First-principles data

Within r²SCAN, LuAuO2 (space group R-3m) is found to have a c13 of 106.7 GPa, a c33 of 326.8 GPa, a c44 of 9.51 GPa and a VRH Poisson's ratio of 0.390.
Within GGA-PBEsol, FeSn5 (space group I4/mcm) is found to have a c13 of 57.75 GPa, a c33 of 86.13 GPa, a c44 of 13.88 GPa, a largest on-site spin moment of 2.118 μB, a VRH Poisson's ratio of 0.382 and a longitudinal wave velocity of the polycrystalline aggregate of 3.322 km/s.
Within GGA-PBEsol, BaSiN2 (space group I-42d) is found to have a c13 of 114.4 GPa, a c33 of 151.7 GPa, a c44 of 40.73 GPa, a VRH Poisson's ratio of 0.354, a longitudinal wave velocity of the polycrystalline aggregate of 5.951 km/s and a transverse acoustic velocity vT in polycrystalline form of 2.825 km/s.
Within r²SCAN, SrGeS2 (space group P4/mmm) is found to have a c13 of 19.37 GPa, a c33 of 142.6 GPa, a c44 of 20.62 GPa, a VRH Poisson's ratio of 0.257, a longitudinal wave velocity of the polycrystalline aggregate of 5.239 km/s and a transverse acoustic velocity vT in polycrystalline form of 2.998 km/s.
Eu2InBi5 (space group I4/mmm) was studied in r²SCAN (remark: not the ground state), where its c13 equals 42.04 GPa, its c33 equals 50.89 GPa, its c44 equals 20.90 GPa, its largest on-site spin moment equals 6.905 μB, its VRH Poisson's ratio equals 0.377 and its longitudinal wave velocity of the polycrystalline aggregate equals 2.513 km/s.
Within GGA-PBEsol, GaAl4P4As (space group I-4) is found to have a c13 of 62.66 GPa, a c33 of 124.7 GPa, a c44 of 59.08 GPa, a VRH Poisson's ratio of 0.269, an empirically estimated Vickers hardness of 6.890 GPa and a longitudinal wave velocity of the polycrystalline aggregate of 6.937 km/s.
TaCo3 (space group I4/mmm) (on the lattice of TaIr3) was studied in GGA-PBEsol, where its c13 equals 46.14 GPa, its c33 equals 80.42 GPa, its c44 equals 65.96 GPa, its largest on-site spin moment equals 1.240 μB, its VRH Poisson's ratio equals 0.205 and its longitudinal wave velocity of the polycrystalline aggregate equals 3.567 km/s.
Within r²SCAN, CsRbBr2F4 (space group R-3m) is found to have a c13 of 16.63 GPa, a c33 of 47.65 GPa, a c44 of 11.90 GPa, a VRH Poisson's ratio of 0.320, a longitudinal wave velocity of the polycrystalline aggregate of 2.754 km/s and a transverse acoustic velocity vT in polycrystalline form of 1.417 km/s.
Within r²SCAN, B5PAs2Sb2 (space group I-4m2) is found to have a c13 of 64.75 GPa, a c33 of 261.0 GPa, a c44 of 134.1 GPa, a VRH Poisson's ratio of 0.149, an empirically estimated Vickers hardness of 17.72 GPa and a longitudinal wave velocity of the polycrystalline aggregate of 7.318 km/s.
Within r2SCAN+D3(BJ), La2CCl2 (space group P-3m1) is found to have a c13 of 15.40 GPa, a c33 of 33.78 GPa, a c44 of 10.22 GPa and a VRH Poisson's ratio of 0.281.
Sc4CoCu3 (space group P4/mmm) was studied in r²SCAN, where its c13 equals 68.94 GPa, its c33 equals 149.4 GPa, its c44 equals 50.22 GPa, its μ_orb of the most magnetic element equals 0.033 μB, its VRH Poisson's ratio equals 0.287 and its longitudinal wave velocity of the polycrystalline aggregate equals 5.465 km/s.
Within HSE06, Ta2In (space group I4/mmm) is found to have a c13 of 100.0 GPa, a c33 of 219.0 GPa, a c44 of 119.3 GPa and a VRH Poisson's ratio of 0.267.